DFT results

Calculations on Mo-site Sb (next to 3 S and 3 Se) in NbMo3S4Se4 (space group P-6m2, no. 187) (dopant: Sb, 8.33%) with rVV10 yield a D(E) averaged from about 0.4 eV below to about 0.4 eV above E_F of 0.329 states/eV per atom.
Calculations on Ni-site Cu in Heusler LiNi2Ge (space group Fm-3m, no. 225) (substitution level 1/16) with AM05 yield a D(E) averaged from about 0.4 eV below to about 0.4 eV above E_F of 0.563 states/eV per atom.
With PBEsol+D3(BJ), we obtain for InAl3B4As8 (space group Cm, no. 8) a D(E) averaged from about 0.4 eV below to about 0.4 eV above E_F of 0.087 states/eV per atom.
With r2SCAN+SOC, we obtain for a neutral Pt vacancy defect (next to 6 Cu and 6 Pt) in Pt3Cu2 (space group P4/m, no. 83) (30-site supercell) a D(E) averaged from about 0.4 eV below to about 0.4 eV above E_F of 0.864 states/eV per atom.
With HISS, we obtain for a neutral Ti vacancy defect (15-fold site) in Ti3GeN (space group Cmcm, no. 63) (30-site supercell) a D(E) averaged from about 0.4 eV below to about 0.4 eV above E_F of 0.417 states/eV per atom.
Calculations on YScRuAg (space group P4mm) with DFT (PBEsol) yield a D(E) averaged from about 0.4 eV below to about 0.4 eV above E_F of 0.564 states/eV per atom.
With BEEF-vdW, we obtain for In2SbAsSn2S2 (space group Pm, no. 6) a D(E) averaged from about 0.4 eV below to about 0.4 eV above E_F of 0.128 states/eV per atom.
Calculations on Ge-site Si in FeNi2GeO6 (space group R3, no. 146) (substitution level 1/4) with r2SCAN+rVV10 (remark: doubtful: the cells may differ in a second way, such as a distortion that only some of them made, so their differences needn't come from the stated change) yield a D(E) averaged from about 0.4 eV below to about 0.4 eV above E_F of 0.228 states/eV per atom.